Computed values

Q: What does LAK on r2SCAN geometries give for an O atom (bonded to 2 In, 1 Ga and 1 Zn; 2.84 Å from the defect) at interstitial H (charge +1; as a hydroxyl; nearest metals Zn at 2.5 Å, Zn at 2.5 Å, In at 2.8 Å, In at 2.8 Å and Ga at 2.9 Å) in low-density amorphous InGaZnO₄ (5.24 g/cm³) (remark: such values missed their lab check; a learned potential made the glass; includes a lasting rearrangement of the glass)?
A: The ¹⁷O NMR quadrupolar coupling parameter C_Q is 2.02 MHz.